Calculated properties

crystal & space group & theory & effective mass of electrons [m0] \\
\hline
C2H12Cl2N8O10Sr & P-1 & r²SCAN+rVV10 & 0.77 \\
zinc selenite & Pbca & r²SCAN & 1.30 \\